With PBE, we obtain for Y3CdAlS7 (P63) (-0.75% biaxial strain in the (0001) plane) an electron effective mass of 0.56 mₑ. With LDA, we obtain for Mg2Ag3In3 (P-6m2) (remark: without LO-TO splitting) a maximum zone-center phonon frequency (no LO-TO splitting) of 267 cm⁻¹.